DFT results

triclinic ordered In0.5Ga0.5As0.375Sb0.625 (P1), Se-on-As substitution (site 2 of 2), 1/6 substitution | TM (remark: doubtful: it includes the strain energy of another functional's geometry) | substitution energy: -0.17 eV
orthorhombic germanium selenide, Nb-on-Ge substitution, Nb doping level: 25% | r²SCAN+rVV10 | avg. dopant–NN distance (3 neighbors): 2.552 angstrom | relative change in volume per atom: -4.394 %
tetragonal Al2CoRu (P4mm), Au-on-Co substitution (site 3 of 3), 1/12 substitution | MACE-MPA-0 (machine-learned potential) | substitution energy: 0.45 eV
Pt2Si (I4/mmm), Cu substituting for Si, 1 in 8 | r²SCAN-L (remark: doubtful: the cell's symmetry or starting geometry may have kept it from a lower structure) | DOS within ~0.4 eV of EF: 0.288 states/eV per atom
trigonal Al4CN3Zr8 (P-3m1), Pb-on-Al substitution (site 2 of 2), 1/12 substitution | DFT (PBEsol) | DOS within ~0.4 eV of EF: 0.383 states/eV per atom
rhombohedral Al2Ga2Rh3 (R-3m), (0001)-oriented surface, 20.2 Å thick | DFT-LDA | DOS within ~0.2 eV of EF: 0.487 states/eV per atom
tetragonal AgLa5Mg4 (P4/mmm), neutral Mg-on-Ag antisite, 40-atom cell, chemical potentials of the pure elements | PET-OMat-S (machine-learned potential) | defect formation energy: 0.44 eV
orthorhombic Au3Mg2Y3Zn (Amm2), (010)-oriented surface, 19.5 Å thick | HSE06 hybrid DFT | vacuum work function: 3.36 eV
Ti4MnIr, (110) film, about 8 Å thick, with Pt for the outermost Ir | HSE06 hybrid DFT | DOS within ~0.2 eV of EF: 0.551 states/eV per atom
tetragonal AlCaGa2Mg (I-4m2), (100)-oriented surface, 4.2 Å thick | r2SCAN meta-GGA | computed energy gap: 0.00 eV
tetragonal C4Nb4Ti (I4/m), neutral Nb-on-Ti antisite, 36-atom supercell | BEEF-vdW | DOS within ~0.4 eV of EF: 0.438 states/eV per atom
CaNbRh2, (110) film, about 9 Å thick (on the ordered crystal's own axes) | HSE06 hybrid DFT | computed energy gap: 0.00 eV